DFT results

Task: estimate the SevenNet-l3i5 (machine-learned potential) result for Cu<sub>5</sub>PtCo [R3m] (biaxial ε<sub>∥</sub> = +2.4%, (0001) plane).
Answer: cell volume per atom 12.9 Å³/atom

Task: estimate the optPBE-vdW result for YMg<sub>5</sub> [P4/mmm].
Answer: cell volume per atom 24.2 Å³/atom